non-crystalline In–Ga–Zn oxide with [In]:[Ga]:[Zn] = 2:1:1, Ga atom (bonded to 4 O; 2.87 Å from the defect) at an O vacancy (charge +2; the missing O was bonded to 2 In and 1 Ga; nearest metals In at 2.2 Å, Ga at 2.9 Å, Zn at 3.2 Å, In at 3.4 Å and Ga at 3.8 Å) by DFT-r2SCAN (remark: not checked against measurements; a learned potential made the glass; without the cell's charged background, about 0.2 eV higher per unit of positive charge; with the core hole its sign may differ) -> initial-state Ga 1s binding energy relative to the average for gallium in the defect-free film -0.11 eV, Ga 1s binding energy shift without final-state effects, relative to the same atom in the absence of the defect 0.05 eV
InGaZnO<sub>4</sub> (amorphous, low density, 4.75 g/cm³), Ga atom (neighbours O at 1.84, 1.85 and 1.86 Å; H at 1.59 Å; nearest metal Zn at 2.88 Å; 1.59 Å from the defect) at an O vacancy holding one H (charge -1; as H on metal; the missing O was bonded to 1 In and 2 Ga; nearest metals Ga at 1.6 Å, Ga at 1.8 Å, In at 2.3 Å, Zn at 3.2 Å and Zn at 3.2 Å) by DFT-r2SCAN (remark: not checked against measurements; a learned potential made the glass; metals trap two of the electrons, and in HSE06 such forms are almost never as stable as charge +1; without the cell's charged background, about 0.2 eV higher per unit of positive charge; with the core hole its sign may differ) -> initial-state Ga 1s binding energy relative to the average for gallium in the defect-free film -0.03 eV, Ga 1s binding energy shift without final-state effects, relative to the same atom in the absence of the defect -0.09 eV
non-crystalline In–Ga–Zn oxide with [In]:[Ga]:[Zn] = 5:1:6, Ga atom (bonded to 4 O; 2.87 Å from the defect) at interstitial H (charge +1; as a hydroxyl; nearest metals Zn at 2.2 Å, Zn at 2.5 Å, In at 2.6 Å, In at 2.7 Å and Ga at 2.9 Å) by DFT-r2SCAN (remark: not checked against measurements; a learned potential made the glass; without the cell's charged background, about 0.2 eV higher per unit of positive charge; with the core hole its sign may differ) -> initial-state Ga 1s binding energy relative to the average for gallium in the defect-free film -0.02 eV, Ga 1s binding energy shift without final-state effects, relative to the same atom in the absence of the defect 0.07 eV
non-crystalline In–Ga–Zn oxide with [In]:[Ga]:[Zn] = 2:3:1, Ga atom (with a share of the trapped electrons; neighbours O at 1.83, 1.88 and 1.94 Å; nearest metal Ga at 2.48 Å; 1.69 Å from the defect) at an O vacancy (charge 0; the missing O was bonded to 1 In and 2 Ga; nearest metals Ga at 1.4 Å, Ga at 1.7 Å, In at 2.3 Å, Ga at 3.5 Å and Zn at 3.6 Å) by DFT-r2SCAN (remark: not checked against measurements; a learned potential made the glass; with the core hole its sign may differ) -> initial-state Ga 1s binding energy relative to the average for gallium in the defect-free film 0.12 eV, Ga 1s binding energy shift without final-state effects, relative to the same atom in the absence of the defect 0.24 eV
non-crystalline In–Ga–Zn oxide with [In]:[Ga]:[Zn] = 2:2:1, Ga atom (bonded to 5 O; 2.52 Å from the defect) at interstitial H (charge -1; as a hydroxyl; nearest metals Ga at 2.3 Å, In at 2.4 Å, In at 2.4 Å, Zn at 2.5 Å and Ga at 2.5 Å) by DFT-r2SCAN (remark: not checked against measurements; a learned potential made the glass; it may ionize in a larger cell; metals trap two of the electrons, and in HSE06 such forms are almost never as stable as charge +1; without the cell's charged background, about 0.2 eV higher per unit of positive charge; with the core hole its sign may differ) -> initial-state Ga 1s binding energy relative to the average for gallium in the defect-free film -0.34 eV, Ga 1s binding energy shift without final-state effects, relative to the same atom in the absence of the defect -0.20 eV
amorphous Ga-Zn-O with Ga:Zn = 5:1, Ga atom (bonded to 4 O; 2.99 Å from the defect) at interstitial H (charge -1; as H on metal; nearest metals Ga at 1.6 Å, Ga at 2.1 Å, Ga at 3.0 Å, Ga at 3.1 Å and Zn at 3.3 Å) by DFT-r2SCAN (remark: not checked against measurements; a learned potential made the glass; usually not the lowest form at this charge; includes a lasting rearrangement of the glass; without the cell's charged background, about 0.2 eV higher per unit of positive charge; with the core hole its sign may differ) -> initial-state Ga 1s binding energy relative to the average for gallium in the defect-free film 0.18 eV, Ga 1s binding energy shift without final-state effects, relative to the same atom in the absence of the defect 0.07 eV
non-crystalline In–Ga–Zn oxide with [In]:[Ga]:[Zn] = 1:4:1, Ga atom (bonded to 4 O; 3.42 Å from the defect) at an O vacancy (charge 0; the missing O was bonded to 3 Ga; nearest metals Ga at 1.4 Å, Ga at 1.6 Å, Ga at 2.1 Å, Ga at 2.8 Å and Ga at 3.4 Å) by DFT-r2SCAN (remark: not checked against measurements; a learned potential made the glass; with the core hole its sign may differ) -> initial-state Ga 1s binding energy relative to the average for gallium in the defect-free film 0.07 eV, Ga 1s binding energy shift without final-state effects, relative to the same atom in the absence of the defect -0.30 eV
amorphous Ga-Zn-O with Ga:Zn = 1:1, Ga atom (bonded to 5 O; to 4 O without the defect; 3.71 Å from the defect) at an O vacancy (charge +2; the missing O was bonded to 1 Ga and 3 Zn; nearest metals Ga at 2.1 Å, Zn at 2.2 Å, Zn at 2.2 Å, Zn at 2.2 Å and Ga at 3.0 Å) by DFT-r2SCAN (remark: not checked against measurements; a learned potential made the glass; includes a lasting rearrangement of the glass; without the cell's charged background, about 0.2 eV higher per unit of positive charge; with the core hole its sign may differ) -> initial-state Ga 1s binding energy relative to the average for gallium in the defect-free film 0.24 eV, Ga 1s binding energy shift without final-state effects, relative to the same atom in the absence of the defect 0.32 eV
non-crystalline In–Ga–Zn oxide with [In]:[Ga]:[Zn] = 4:2:3, Ga atom (bonded to 5 O; 3.95 Å from the defect) at an O vacancy (charge +2; the missing O was bonded to 2 In, 1 Ga and 1 Zn; nearest metals Zn at 1.8 Å, Ga at 2.5 Å, In at 2.6 Å, In at 2.7 Å and Zn at 3.5 Å) by DFT-r2SCAN (remark: not checked against measurements; a learned potential made the glass; the structure isn't a minimum in HSE06; without the cell's charged background, about 0.2 eV higher per unit of positive charge; with the core hole its sign may differ) -> initial-state Ga 1s binding energy relative to the average for gallium in the defect-free film -0.02 eV, Ga 1s binding energy shift without final-state effects, relative to the same atom in the absence of the defect -0.15 eV
amorphous Ga-Zn-O with Ga:Zn = 2:1, Ga atom (neighbours O at 1.82, 1.87, 1.92 and 1.96 Å; nearest metal Ga at 3.03 Å; 2.44 Å from the defect) at an O vacancy (charge +2; the missing O was bonded to 3 Ga; nearest metals Ga at 2.0 Å, Ga at 2.2 Å, Ga at 2.4 Å, Zn at 3.1 Å and Ga at 3.1 Å) by DFT-r2SCAN (remark: not checked against measurements; a learned potential made the glass; without the cell's charged background, about 0.2 eV higher per unit of positive charge; with the core hole its sign may differ) -> initial-state Ga 1s binding energy relative to the average for gallium in the defect-free film 1.13 eV, Ga 1s binding energy shift without final-state effects, relative to the same atom in the absence of the defect 0.83 eV
amorphous In-Ga-Zn oxide (In:Ga:Zn = 1:3:2), Ga atom (bonded to 4 O; 3.41 Å from the defect) at an O vacancy holding one H (charge -1; as H on metal; the missing O was bonded to 3 Ga; nearest metals Ga at 1.6 Å, Ga at 1.8 Å, Ga at 2.1 Å, Ga at 3.4 Å and Ga at 3.6 Å) by DFT-r2SCAN (remark: not checked against measurements; a learned potential made the glass; metals trap two of the electrons, and in HSE06 such forms are almost never as stable as charge +1; without the cell's charged background, about 0.2 eV higher per unit of positive charge; with the core hole its sign may differ) -> initial-state Ga 1s binding energy relative to the average for gallium in the defect-free film 0.43 eV, Ga 1s binding energy shift without final-state effects, relative to the same atom in the absence of the defect -0.01 eV
Ga<sub>2</sub>O<sub>3</sub> in the amorphous state, Ga atom (bonded to 6 O; 3.85 Å from the defect) at an O vacancy (charge 0; the missing O was bonded to 4 Ga; nearest metals Ga at 1.4 Å, Ga at 2.0 Å, Ga at 2.1 Å, Ga at 2.2 Å and Ga at 3.4 Å) by DFT-r2SCAN (remark: not checked against measurements; a learned potential made the glass; with the core hole its sign may differ) -> initial-state Ga 1s binding energy relative to the average for gallium in the defect-free film 0.33 eV, Ga 1s binding energy shift without final-state effects, relative to the same atom in the absence of the defect 0.02 eV
amorphous In-Ga-O with In:Ga = 3:1, Ga atom (bonded to 4 O; 2.95 Å from the defect) at interstitial H (charge +1; as a hydroxyl; nearest metals In at 2.7 Å, In at 2.8 Å, In at 2.8 Å, Ga at 3.0 Å and In at 3.2 Å) by DFT-r2SCAN (remark: not checked against measurements; a learned potential made the glass; includes a lasting rearrangement of the glass; without the cell's charged background, about 0.2 eV higher per unit of positive charge; with the core hole its sign may differ) -> initial-state Ga 1s binding energy relative to the average for gallium in the defect-free film -0.23 eV, Ga 1s binding energy shift without final-state effects, relative to the same atom in the absence of the defect 0.04 eV
non-crystalline In–Ga–Zn oxide with [In]:[Ga]:[Zn] = 1:2:1, Ga atom (bonded to 4 O; 3.89 Å from the defect) at an O vacancy (charge 0; the missing O was bonded to 2 Ga and 1 Zn; nearest metals Zn at 1.6 Å, Ga at 1.6 Å, Ga at 1.6 Å, Ga at 3.1 Å and Ga at 3.3 Å) by DFT-r2SCAN (remark: not checked against measurements; a learned potential made the glass; with the core hole its sign may differ) -> initial-state Ga 1s binding energy relative to the average for gallium in the defect-free film -0.16 eV, Ga 1s binding energy shift without final-state effects, relative to the same atom in the absence of the defect -0.10 eV
amorphous In-Ga-O with In:Ga = 2:1, Ga atom (bonded to 4 O; 3.25 Å from the defect) at interstitial H (charge -1; as a hydroxyl; nearest metals Ga at 2.4 Å, In at 2.7 Å, In at 2.8 Å, In at 2.8 Å and In at 3.2 Å) by DFT-r2SCAN (remark: not checked against measurements; a learned potential made the glass; it may ionize in a larger cell; metals trap two of the electrons, and in HSE06 such forms are almost never as stable as charge +1; without the cell's charged background, about 0.2 eV higher per unit of positive charge; with the core hole its sign may differ) -> initial-state Ga 1s binding energy relative to the average for gallium in the defect-free film 0.37 eV, Ga 1s binding energy shift without final-state effects, relative to the same atom in the absence of the defect 0.29 eV
amorphous In-Ga-Zn oxide (In:Ga:Zn = 1:3:6), Ga atom (bonded to 4 O; to 5 O without the defect; 2.40 Å from the defect) at an O vacancy holding one H (charge -1; as H on metal; the missing O was bonded to 2 Ga and 1 Zn; nearest metals Ga at 1.8 Å, Zn at 2.0 Å, Ga at 2.4 Å, Zn at 2.5 Å and Zn at 3.1 Å) by DFT-r2SCAN (remark: not checked against measurements; a learned potential made the glass; it may ionize in a larger cell; metals trap two of the electrons, and in HSE06 such forms are almost never as stable as charge +1; without the cell's charged background, about 0.2 eV higher per unit of positive charge; with the core hole its sign may differ) -> initial-state Ga 1s binding energy relative to the average for gallium in the defect-free film 0.01 eV, Ga 1s binding energy shift without final-state effects, relative to the same atom in the absence of the defect 0.04 eV
amorphous In-Ga-O with In:Ga = 1:1, Ga atom (bonded to 4 O; 3.77 Å from the defect) at interstitial H (charge -1; as a hydroxyl; nearest metals Ga at 2.3 Å, In at 2.5 Å, In at 2.8 Å, In at 3.1 Å and In at 3.4 Å) by DFT-r2SCAN (remark: not checked against measurements; a learned potential made the glass; metals trap two of the electrons, and in HSE06 such forms are almost never as stable as charge +1; includes a lasting rearrangement of the glass; without the cell's charged background, about 0.2 eV higher per unit of positive charge; with the core hole its sign may differ) -> initial-state Ga 1s binding energy relative to the average for gallium in the defect-free film 0.08 eV, Ga 1s binding energy shift without final-state effects, relative to the same atom in the absence of the defect -0.17 eV
non-crystalline In–Ga–Zn oxide with [In]:[Ga]:[Zn] = 1:1:2, Ga atom (bonded to 4 O; 3.81 Å from the defect) at interstitial H (charge +1; as a hydroxyl; nearest metals Zn at 2.5 Å, Zn at 2.6 Å, In at 2.7 Å, In at 2.8 Å and Ga at 2.9 Å) by DFT-r2SCAN (remark: not checked against measurements; a learned potential made the glass; includes a lasting rearrangement of the glass; without the cell's charged background, about 0.2 eV higher per unit of positive charge; with the core hole its sign may differ) -> initial-state Ga 1s binding energy relative to the average for gallium in the defect-free film -0.28 eV, Ga 1s binding energy shift without final-state effects, relative to the same atom in the absence of the defect 0.03 eV
non-crystalline In–Ga–Zn oxide with [In]:[Ga]:[Zn] = 2:1:3, Ga atom (bonded to 4 O; 3.63 Å from the defect) at interstitial H (charge -1; as H on metal; nearest metals Zn at 1.6 Å, Zn at 1.9 Å, Zn at 2.8 Å, Zn at 3.0 Å and In at 3.1 Å) by DFT-r2SCAN (remark: not checked against measurements; a learned potential made the glass; the structure isn't a minimum in HSE06; usually not the lowest form at this charge; without the cell's charged background, about 0.2 eV higher per unit of positive charge; with the core hole its sign may differ) -> initial-state Ga 1s binding energy relative to the average for gallium in the defect-free film 0.21 eV, Ga 1s binding energy shift without final-state effects, relative to the same atom in the absence of the defect 0.09 eV
non-crystalline In–Ga–Zn oxide with [In]:[Ga]:[Zn] = 3:1:2, Ga atom (bonded to 4 O; 3.30 Å from the defect) at an O vacancy (charge +2; the missing O was bonded to 2 In and 2 Zn; nearest metals Zn at 2.1 Å, In at 2.4 Å, In at 2.5 Å, Zn at 2.5 Å and In at 3.2 Å) by DFT-r2SCAN (remark: not checked against measurements; a learned potential made the glass; without the cell's charged background, about 0.2 eV higher per unit of positive charge; with the core hole its sign may differ) -> initial-state Ga 1s binding energy relative to the average for gallium in the defect-free film -0.06 eV, Ga 1s binding energy shift without final-state effects, relative to the same atom in the absence of the defect -0.03 eV
amorphous Ga-Zn-O with Ga:Zn = 1:2, Ga atom (bonded to 4 O; 3.58 Å from the defect) at interstitial H (charge +1; as a hydroxyl; nearest metals Ga at 2.4 Å, Zn at 2.5 Å, Zn at 2.6 Å, Ga at 2.8 Å and Zn at 3.1 Å) by DFT-r2SCAN (remark: not checked against measurements; a learned potential made the glass; without the cell's charged background, about 0.2 eV higher per unit of positive charge; with the core hole its sign may differ) -> initial-state Ga 1s binding energy relative to the average for gallium in the defect-free film 0.10 eV, Ga 1s binding energy shift without final-state effects, relative to the same atom in the absence of the defect 0.02 eV
amorphous In-Ga-Zn oxide (In:Ga:Zn = 4:1:1), Ga atom (bonded to 5 O; 3.93 Å from the defect) at an O vacancy (charge +2; the missing O was bonded to 3 In and 1 Ga; nearest metals In at 2.2 Å, Ga at 2.2 Å, In at 2.4 Å, In at 2.7 Å and Zn at 3.0 Å) by DFT-r2SCAN (remark: not checked against measurements; a learned potential made the glass; includes a lasting rearrangement of the glass; without the cell's charged background, about 0.2 eV higher per unit of positive charge; with the core hole its sign may differ) -> initial-state Ga 1s binding energy relative to the average for gallium in the defect-free film 0.52 eV, Ga 1s binding energy shift without final-state effects, relative to the same atom in the absence of the defect 0.26 eV